transition-state theory with Eckart tunneling on ωB97M-V//ωB97X-D3(BJ) run on gas-phase ligand-transfer reaction between MoO₂Cl₂ and SiH₃N(CH₃)₂ that yields MoO₂(N(CH₃)₂)Cl and SiH₃Cl (remark: not checked against measurements) finished: common logarithm of the high-pressure limiting rate coefficient in cm³ molecule⁻¹ s⁻¹ at 100 °C = -19.0, common logarithm of the high-pressure limiting rate coefficient in cm³ molecule⁻¹ s⁻¹ at 200 °C = -18.4, common logarithm of the high-pressure limiting rate coefficient in cm³ molecule⁻¹ s⁻¹ at 300 °C = -17.9, common logarithm of the high-pressure limiting rate coefficient in cm³ molecule⁻¹ s⁻¹ at 400 °C = -17.6
transition-state theory with Eckart tunneling on PBE0-D3(BJ)//ωB97X-D3(BJ) run on oxygen atom transfer between MoO₂I₂ and CO to give MoOI₂ and CO₂ in the gas phase (remark: the same calculation in ωB97M-V missed its lab check on rates; needs a change of spin, so may be far slower) finished: log10 of the singlet-channel high-pressure limiting rate coefficient in cm³ molecule⁻¹ s⁻¹ at 100 °C = -27.2, log10 of the singlet-channel high-pressure limiting rate coefficient in cm³ molecule⁻¹ s⁻¹ at 200 °C = -24.3, log10 of the singlet-channel high-pressure limiting rate coefficient in cm³ molecule⁻¹ s⁻¹ at 300 °C = -22.5, log10 of the singlet-channel high-pressure limiting rate coefficient in cm³ molecule⁻¹ s⁻¹ at 400 °C = -21.1
transition-state theory with Eckart tunneling on ωB97M-V//ωB97X-D3(BJ) run on addition VOCl₃(g) + SiH₄(g) → VH(SiH₃O)Cl₃(g) (remark: not checked against measurements; may be far slower at low pressure) finished: common logarithm of the high-pressure limiting rate coefficient in cm³ molecule⁻¹ s⁻¹ at 100 °C = -28.5, common logarithm of the high-pressure limiting rate coefficient in cm³ molecule⁻¹ s⁻¹ at 200 °C = -25.2, common logarithm of the high-pressure limiting rate coefficient in cm³ molecule⁻¹ s⁻¹ at 300 °C = -23.1, common logarithm of the high-pressure limiting rate coefficient in cm³ molecule⁻¹ s⁻¹ at 400 °C = -21.6
transition-state theory with Eckart tunneling on PBE0-D3(BJ)//ωB97X-D3(BJ) run on Si(CH₃)₄ + Si₂H₆ → CH₃Si(CH₃)₂SiH₃ + SiH₃CH₃ (silylation, gas phase) (remark: not checked against measurements) finished: common logarithm of the high-pressure limiting rate coefficient in cm³ molecule⁻¹ s⁻¹ at 100 °C = -61.3, common logarithm of the high-pressure limiting rate coefficient in cm³ molecule⁻¹ s⁻¹ at 200 °C = -51.4, common logarithm of the high-pressure limiting rate coefficient in cm³ molecule⁻¹ s⁻¹ at 300 °C = -45.0, common logarithm of the high-pressure limiting rate coefficient in cm³ molecule⁻¹ s⁻¹ at 400 °C = -40.4
transition-state theory with Eckart tunneling on PBE0-D3(BJ)//ωB97X-D3(BJ) run on gas-phase proton-transfer reaction GeH₄ + CH₃OH → GeH₃OCH₃ + H₂ (remark: the same calculation in ωB97M-V missed its lab check on rates) finished: common logarithm of the high-pressure limiting rate coefficient in cm³ molecule⁻¹ s⁻¹ at 100 °C = -35.6, common logarithm of the high-pressure limiting rate coefficient in cm³ molecule⁻¹ s⁻¹ at 200 °C = -30.8, common logarithm of the high-pressure limiting rate coefficient in cm³ molecule⁻¹ s⁻¹ at 300 °C = -27.6, common logarithm of the high-pressure limiting rate coefficient in cm³ molecule⁻¹ s⁻¹ at 400 °C = -25.3
transition-state theory with Eckart tunneling on PW6B95-D3(BJ)//ωB97X-D3(BJ) run on the gas-phase silylation HfCl4 + SiH2Cl2 → Hf(SiHCl2)Cl3 + HCl (remark: not checked against measurements) finished: common logarithm of the high-pressure limiting rate coefficient in cm³ molecule⁻¹ s⁻¹ at 100 °C = -40.0, common logarithm of the high-pressure limiting rate coefficient in cm³ molecule⁻¹ s⁻¹ at 200 °C = -34.6, common logarithm of the high-pressure limiting rate coefficient in cm³ molecule⁻¹ s⁻¹ at 300 °C = -31.0, common logarithm of the high-pressure limiting rate coefficient in cm³ molecule⁻¹ s⁻¹ at 400 °C = -28.4
transition-state theory with Eckart tunneling on ωB97M-V//ωB97X-D3(BJ) run on gas-phase reaction MoH2Cp2 + SiH3OSiOSiH3 → MoH(SiH(OSiH3)2)Cp2, second reactant: a molecular model of a twofold Si, which is a silylene; surface modeled: silica (remark: not checked against measurements) finished: common logarithm of the high-pressure limiting rate coefficient in cm³ molecule⁻¹ s⁻¹ at 100 °C = -17.5, common logarithm of the high-pressure limiting rate coefficient in cm³ molecule⁻¹ s⁻¹ at 200 °C = -17.2, common logarithm of the high-pressure limiting rate coefficient in cm³ molecule⁻¹ s⁻¹ at 300 °C = -16.9, common logarithm of the high-pressure limiting rate coefficient in cm³ molecule⁻¹ s⁻¹ at 400 °C = -16.7
transition-state theory with Eckart tunneling on ωB97M-V//ωB97X-D3(BJ) run on the gas-phase abstraction Al(CH3CH(CH3)O)(CH3)2 + CH3 → Al(CH3CH(CH2)O)(CH3)2 + CH4 finished: common logarithm of the high-pressure limiting rate coefficient in cm³ molecule⁻¹ s⁻¹ at 100 °C = -20.4, common logarithm of the high-pressure limiting rate coefficient in cm³ molecule⁻¹ s⁻¹ at 200 °C = -19.2, common logarithm of the high-pressure limiting rate coefficient in cm³ molecule⁻¹ s⁻¹ at 300 °C = -18.3, common logarithm of the high-pressure limiting rate coefficient in cm³ molecule⁻¹ s⁻¹ at 400 °C = -17.6